{"formula": "chlorinated rutile TiO2(110), with 2.6 terminal Cl and 2.6 bridging Cl per nm²", "case": "O atom (bonded to Ru; one of 2 alike) of intact adsorbed RuO4, coverage 0.87 per nm²", "xc": "HSE06 ΔSCF on r²SCAN+rVV10 geometries", "remark": "its lab check passed, but had no case like this; less sure, as electrons probably drifted into a level that the hole pulls down", "core-level O 1s binding energy (from the vacuum level of the adsorbate-free surface, calibrated to one measured line) [eV]": 538.42, "core-level O 1s binding-energy shift (relative to the substrate's own line) [eV]": 1.75}
{"formula": "α-cristobalite SiO2(101) slab with single (Q3) silanols at a coverage of 4.9 nm⁻²", "case": "surface O atom (bonded to H and Si, and to Y of the adsorbate; donating an H bond to O; 0.1 Å above the adsorbate-free surface's top heavy atom) beside intact adsorbed Y(EtCp)3, areal coverage of 0.61 per square nanometer", "xc": "PBEsol ΔSCF on r²SCAN+rVV10 geometries", "remark": "its lab check passed, but had no case like this", "core-level O 1s binding energy (from the vacuum level of the adsorbate-free surface, calibrated to one measured line) [eV]": 538.52, "core-level O 1s binding-energy shift (relative to the substrate's own line) [eV]": 0.58}
{"formula": "ZrO2(-111) (monoclinic, hydroxylated, bridging OH at 4.5 nm⁻²)", "case": "surface O atom (bonded to H and Zr, and to Si of the adsorbate; donating an H bond to Cl; 0.9 Å above the adsorbate-free surface's top heavy atom) beside intact adsorbed Si2Cl6, areal coverage of 0.75 per square nanometer", "xc": "r²SCAN ΔSCF on r²SCAN+rVV10 geometries", "remark": "its lab check passed, but had no case like this; partly dissociated, with a bond stretched by over 18%; a bond of the surface opens", "core-level O 1s binding energy (from the vacuum level of the adsorbate-free surface, calibrated to one measured line) [eV]": 536.92, "core-level O 1s binding-energy shift (relative to the substrate's own line) [eV]": 2.25, "initial-state part of the O 1s shift (relative to the substrate's own line) [eV]": 1.11, "final-state (screening) part of the O 1s shift (relative to the substrate's own line) [eV]": 1.14}
{"formula": "hydroxylated (0001) surface of α-Al2O3 with a bridging OH density of 15.3 nm⁻²", "case": "O atom (in C4H10AlO4; bonded to C and Al; accepting 2 H bonds from O) of the adsorbed product of the step O-AlMe(OiPr)* + O3 → O-AlMe(OCMe2-OOOH)* (earlier: AlMe2(OiPr) monomer binds at O-H and loses Me as CH4), areal coverage of 0.73 per square nanometer", "xc": "PBEsol ΔSCF on r²SCAN+rVV10 geometries", "remark": "its lab check passed, but had no case like this; the product may have lower forms", "core-level O 1s binding energy (from the vacuum level of the adsorbate-free surface, calibrated to one measured line) [eV]": 535.43, "core-level O 1s binding-energy shift (relative to the substrate's own line) [eV]": 1.09}
{"formula": "hydroxylated hexagonal La2O3(0001) (10.0 OH/nm²)", "case": "surface O atom (bonded to H and 2 La, and to Zr of the adsorbate; level with the adsorbate-free surface's top heavy atom) beside the adsorbed product of the step O-Zr(NMe2)3* + H2O → O-Zr(NMe2)2(OH)* + HNMe2 (earlier: Zr(NMe2)4 binds at O-H and loses NMe2 as HNMe2), areal coverage of 0.83 per square nanometer", "xc": "PBEsol ΔSCF on r²SCAN+rVV10 geometries", "remark": "its lab check passed, but had no case like this; one of several forms of this termination; the surface is metastable, as it has a lower form; the product may have lower forms; a little less sure, as it converged slowly", "core-level O 1s binding energy (from the vacuum level of the adsorbate-free surface, calibrated to one measured line) [eV]": 534.71}
{"formula": "chlorinated m-HfO2(-111) slab with Cl densities of 2.3 nm⁻² (terminal) and 6.9 nm⁻² (bridging)", "case": "O atom (bonded to H and C; donating an H bond to Cl) of intact adsorbed HCOOH, areal coverage of 0.76 per square nanometer", "xc": "HSE06 ΔSCF on r²SCAN+rVV10 geometries", "remark": "its lab check passed, but had no case like this", "core-level O 1s binding energy (from the vacuum level of the adsorbate-free surface, calibrated to one measured line) [eV]": 540.19, "core-level O 1s binding-energy shift (relative to the substrate's own line) [eV]": 3.14}
{"formula": "ZnO(10-10) (wurtzite, clean surface)", "case": "surface O atom (bonded to H and 3 Zn; level with the adsorbate-free surface's top heavy atom) beside the adsorbed product of the step MeOH → OMe* + H* (MeOH dissociates at a bond to H), areal coverage of 0.75 per square nanometer", "xc": "HSE06 ΔSCF on r²SCAN+rVV10 geometries", "remark": "the product may have lower forms", "core-level O 1s binding energy (from the vacuum level of the adsorbate-free surface, calibrated to one measured line) [eV]": 537.49, "core-level O 1s binding-energy shift (relative to the substrate's own line) [eV]": 2.12}
{"formula": "clean In2O3(111) (bixbyite, space group Ia-3)", "case": "surface O atom (bonded to 3 In, and to Mo of the adsorbate; 0.3 Å below the adsorbate-free surface's top heavy atom) beside intact adsorbed MoO2Cl2, areal coverage of 0.56 per square nanometer", "xc": "HSE06 ΔSCF on r²SCAN+rVV10 geometries", "remark": "its lab check passed, but had no case like this; at best metastable, as a reacted form is lower", "core-level O 1s binding energy (from the vacuum level of the adsorbate-free surface, calibrated to one measured line) [eV]": 536.01, "core-level O 1s binding-energy shift (relative to the substrate's own line) [eV]": 1.11}
{"formula": "Ru(0001) slab with an ordered (2×2) overlayer of O adatoms in threefold hcp positions (¼ monolayer)", "case": "O atom (bonded to C; one of 3 alike) of intact adsorbed Cr(CO)6, areal coverage of 0.99 per square nanometer", "xc": "RPBE ΔSCF on r²SCAN+rVV10 geometries", "remark": "its lab check passed, but had no case like this; at best metastable, as a reacted form is lower", "core-level O 1s binding energy (from the Fermi level, calibrated to one measured line) [eV]": 532.86}
{"formula": "non-crystalline InGaZnO4 carrying 6.9 OH per nm² of surface", "case": "surface O atom (bonded to Ga and In, and to Al of the adsorbate; 1.2 Å below the adsorbate-free surface's top heavy atom) beside the adsorbed product of the step O-AlEt2* + H2O → O-AlEt(OH)* + C2H6 (earlier: AlEt3 monomer binds at O-H and loses Et as C2H6), areal coverage of 0.86 per square nanometer", "xc": "HSE06 ΔSCF on r²SCAN+rVV10 geometries", "remark": "its lab check passed, but had no case like this; one small patch, and a learned potential made the glass; the surface is metastable, as it has a lower form; the product may have lower forms", "core-level O 1s binding energy (from the vacuum level of the adsorbate-free surface, calibrated to one measured line) [eV]": 535.38, "core-level O 1s binding-energy shift (relative to the substrate's own line) [eV]": 0.84}
{"formula": "Mo(110) with one threefold-site O atom per two top-layer Mo atoms (2×1 periodicity)", "case": "surface O atom (bonded to 3 Mo, and to Hf of the adsorbate; 0.1 Å above the adsorbate-free surface's top heavy atom; one of 2 alike) beside reacted Hf(NEtMe)4 (split into C9H24HfN3 (on Mo and O) and C3H8N (on Mo)), areal coverage of 0.55 per square nanometer", "xc": "RPBE ΔSCF on r²SCAN+rVV10 geometries", "remark": "its lab check passed, but had no case like this; other products may be lower", "core-level O 1s binding energy (from the Fermi level, calibrated to one measured line) [eV]": 530.64}
{"formula": "hydroxylated β-Ga2O3(010) (5.8 terminal OH/nm², 5.8 bridging OH/nm²)", "case": "O atom (in C4H10GaO3; bonded to 2 O; accepting an H bond from O) of the adsorbed product of the step O-GaEt2* + O3 → O-GaEt(CH2CH2-OOOH)* (earlier: GaEt3 binds at O-H and loses Et as C2H6), areal coverage of 0.73 per square nanometer", "xc": "PBEsol ΔSCF on r²SCAN+rVV10 geometries", "remark": "its lab check passed, but had no case like this; the product may have lower forms; less sure, as electrons probably drifted into a level that the hole pulls down", "core-level O 1s binding energy (from the vacuum level of the adsorbate-free surface, calibrated to one measured line) [eV]": 540.03, "core-level O 1s binding-energy shift (relative to the substrate's own line) [eV]": 4.26}
{"formula": "pristine GaN(10-10)", "case": "O atom (in C6O5W; bonded to C, and to Ga of the surface; O-C 1.19 Å, O-surface Ga 2.14 Å) of reacted W(CO)6 (split into C6O5W (on Ga and N) and O (on Ga)), areal coverage of 1.01 per square nanometer", "xc": "r²SCAN ΔSCF on r²SCAN+rVV10 geometries", "remark": "its lab check passed, but had no case like this; other products may be lower", "core-level O 1s binding energy (from the vacuum level of the adsorbate-free surface, calibrated to one measured line) [eV]": 537.83}